Computed values

rev-vdW-DF2 run on CuCp adsorbed on Al/Cu-terminated θ-CuAl2(101) finished: net adsorbate charge (Bader partitioning of the electron density) = -1.33 e, adsorption-induced work function change at a coverage of one adsorbate per 1.41 nm² = -0.38 eV, maximum harmonic vibrational wavenumber of the adsorbate = 3137 1/cm
rev-vdW-DF2 run on Si3H8 adsorbed on Si-terminated CoSi2(111) with 3.4 EtCp groups per nm² adsorbed beforehand, surface cell area 1.49 nm² (remark: the layer has a lower arrangement that the search missed) finished: net adsorbate charge (Bader partitioning of the electron density) = 0.01 e, adsorption-induced work function change = 0.08 eV, maximum harmonic vibrational wavenumber of the adsorbate = 2162 1/cm